DFT results

When the cubic SrO (100)/cubic Ge (100) heterojunction is calculated with r²SCAN+rVV10 with HSE06 band edges, the valence band lineup (SrO measured from Ge) is -2.44 eV and the conduction band lineup (SrO measured from Ge) is 1.66 eV.